(112̄0)-oriented La₃GeS₂ surface (P3̄m1), 4.2 Å film; r2SCAN+SOC; calculated band gap 0.00 eV
Zr2S3 (C2/m), (010) surface, 5.4 Å film; r2SCAN+SOC (remark: doubtful); work function 4.42 eV
UBiTe (P4/nmm), (100) surface, 8.7 Å film; GGA-PBEsol; calculated band gap 0.00 eV
Ba2Zn4In3Sn (P-4m2), Au substituting for Zn (site 2 of 3), 1 in 16; r²SCAN; lattice constant a 4.733 Å; lattice constant c 11.43 Å; mean distance from the doped site to its 4 nearest neighbours 2.783 Å; change in volume per atom 0.344 %